At the r2SCAN+D3(BJ) level, a neutral O vacancy in VGeO4 (space group I-4) (30-atom cell) shows a net spin magnetic moment per cell of 5 Bohr magnetons and a max. atomic spin moment m$_s$ of 1.233 Bohr magnetons.

According to HSE, a neutral Zn interstitial in SrZnSbF (space group P4/nmm) (32-atom cell) (remark: doubtful) has a net spin magnetic moment per cell of 0.000 Bohr magnetons.

At the WC level, $\mathrm{Sb_{Zn}}$ (site 4 of 5) in MgHg$_2$Zn$_5$S$_8$ (space group P3m1) (1 in 15) (remark: doubtful: the moment doesn't fit the electron count, so bands are partly filled on this k-mesh) shows a net spin magnetic moment per cell of 0.875 Bohr magnetons and a max. atomic spin moment m$_s$ of 0.456 Bohr magnetons.

At the r2SCAN+rVV10 level, $\mathrm{Bi_{Te}}$ (site 2 of 3) in Cd$_4$SeTe$_3$ (space group Pc) (1 in 12) (remark: doubtful) shows a net spin magnetic moment per cell of 1 Bohr magnetons and a max. atomic spin moment m$_s$ of 0.292 Bohr magnetons.

At the LDA level, $\mathrm{Cl_{O}}$ (3-fold site) in Y$_2$ScAlO$_6$ (space group C2/m) (1 in 36) shows a net spin magnetic moment per cell of 1 Bohr magnetons and a max. atomic spin moment m$_s$ of 0.312 Bohr magnetons.

At the vdW-DF-C09 level, $\mathrm{S_{F}}$ (site 1 of 2) in In$_2$TiF$_6$ (space group C2/m) (1 in 18) (remark: doubtful) shows a net spin magnetic moment per cell of 0.938 Bohr magnetons.

At the AM05+U level, $\mathrm{W_{V}}$ in m-LaVO$_4$ (1 in 4) shows a net spin magnetic moment per cell of 1.001 Bohr magnetons and a max. atomic spin moment m$_s$ of 0.933 Bohr magnetons.

According to SCAN+rVV10, $\mathrm{Te_{Br}}$ in RbBrCl$_2$ (space group P6$_3$/mmc) (1 in 8) has a net spin magnetic moment per cell of 1.001 Bohr magnetons and a max. atomic spin moment m$_s$ of 0.457 Bohr magnetons.

At the HISS level, $\mathrm{V_{In}}^{0}$ (site 2 of 3) in In$_3$Ga$_2$Al$_2$Sb$_7$ (space group Cm) (42-atom cell) (remark: doubtful) shows a net spin magnetic moment per cell of 0.001 Bohr magnetons and a max. atomic spin moment m$_s$ of 0.257 Bohr magnetons.

According to HSE03, As substituting for S (4-fold site) in BaCo2S3 (space group Cmcm) (1 in 12) (remark: doubtful: the result may owe much to the strain of another method's geometry) has a net spin magnetic moment per cell of 19 Bohr magnetons and a max. atomic spin moment m$_s$ of 2.307 Bohr magnetons.

According to GGA-PBEsol, $\mathrm{Sb_{Ge}}$ in Fe$_3$Ge (space group Pm$\bar{3}$m) (1 in 8) (remark: doubtful) has a net spin magnetic moment per cell of 49.22 Bohr magnetons.

According to r²SCAN, a substitutional carbon impurity at the nitrogen site (CN) (site 7 of 8) in ordered In₀.₂₅Ga₀.₂₅Al₀.₅N (space group P3m1) (1 in every 24 substituted) (remark: doubtful: the moment doesn't fit the electron count, so bands are partly filled on this k-mesh) has a net spin magnetic moment per cell of 0.750 Bohr magnetons and a max. atomic spin moment m$_s$ of 0.291 Bohr magnetons.

At the r²SCAN level, Hf substituting for Zn in ZnTe (space group F-43m) (25% Hf) shows a net spin magnetic moment per cell of 1.906 Bohr magnetons and a max. atomic spin moment m$_s$ of 0.977 Bohr magnetons.

According to LDA, $\mathrm{Sb_{Se}}$ (site 1 of 2) in Sn$_3$S$_4$Se$_2$ (space group P3m1) (12.5% Sb) (remark: doubtful) has a net spin magnetic moment per cell of 0.229 Bohr magnetons and a max. atomic spin moment m$_s$ of 0.056 Bohr magnetons.

According to r2SCAN+D3(BJ)-ATM, C substituting for N (5-fold site) in Ca2NbN3 (space group Cmc21) (8.33% C) has a net spin magnetic moment per cell of 1 Bohr magnetons and a max. atomic spin moment m$_s$ of 0.472 Bohr magnetons.

At the r²SCAN level, P substituting for Si in CuSiO3 (space group Pmma) (25% P) (remark: not the ground state) shows a net spin magnetic moment per cell of 3 Bohr magnetons and a max. atomic spin moment m$_s$ of 0.554 Bohr magnetons.

According to GGA-PBEsol, $\mathrm{Br_{Se}}$ (next to 4 Hg) in Hg$_3$Zn$_5$S$_5$Se$_3$ (space group P3m1) (1 in 9) (remark: doubtful: the moment doesn't fit the electron count, so bands are partly filled on this k-mesh) has a net spin magnetic moment per cell of 0.526 Bohr magnetons and a max. atomic spin moment m$_s$ of 0.026 Bohr magnetons.

According to r²SCAN, $\mathrm{Cl_{i}}^{0}$ in AgTaCl$_6$ (space group R$\bar{3}$) (32-atom cell) has a net spin magnetic moment per cell of 1 Bohr magnetons and a max. atomic spin moment m$_s$ of 0.163 Bohr magnetons.

According to GGA-PBEsol, $\mathrm{V_{Zn}}^{0}$ (site 5 of 6) in Zn$_2$STe (space group Cm) (36-atom cell) has a net spin magnetic moment per cell of 0.071 Bohr magnetons and a max. atomic spin moment m$_s$ of 0.061 Bohr magnetons.

At the GGA-PBEsol level, $\mathrm{Mo_{In}}$ (site 2 of 2) in ε-InSe (1 in 16) (remark: doubtful: the moment doesn't fit the electron count, so bands are partly filled on this k-mesh) shows a net spin magnetic moment per cell of 1.108 Bohr magnetons and a max. atomic spin moment m$_s$ of 1.173 Bohr magnetons.

According to r2SCAN+rVV10, a neutral Cu interstitial in PtS2O8 (space group C2/m) (33-atom cell) has a net spin magnetic moment per cell of 1 Bohr magnetons and a max. atomic spin moment m$_s$ of 0.583 Bohr magnetons.

According to r²SCAN, $\mathrm{Nb_{Mg}}$ in zincblende MgSe (1 in 27) has a net spin magnetic moment per cell of 3 Bohr magnetons and a max. atomic spin moment m$_s$ of 1.936 Bohr magnetons.

According to r2SCAN+D3(BJ), $\mathrm{In_{Cd}}$ (next to 1 S and 3 Se) in Mg$_2$Cd$_2$S$_3$Se (space group P3m1) (1 in 8) (remark: doubtful: the moment doesn't fit the electron count, so bands are partly filled on this k-mesh) has a net spin magnetic moment per cell of 0.778 Bohr magnetons and a max. atomic spin moment m$_s$ of 0.192 Bohr magnetons.

At the TASK level, Au substituting for Se (site 2 of 2) in GaSe (space group P-6m2) (1 in 16) (remark: doubtful) shows a net spin magnetic moment per cell of 1 Bohr magnetons.